Simulation summary

[r²SCAN+rVV10] isolated silver adatom on the (111) surface of gold subjected to 1.5% tensile biaxial strain: closest Au separation at the energetically most favourable adsorption site = 2.70 Å, adsorption height at the most stable site, measured from the clean surface's topmost atom = 2.00 Å, Bader partial charge at the energetically preferred site = 0.24 e, adatom local spin magnetic moment, magnitude, by Hirshfeld analysis at the energetically most favourable site = 0.00 Bohr magnetons, hcp versus fcc hollow energy difference, hcp minus fcc = 0.024 eV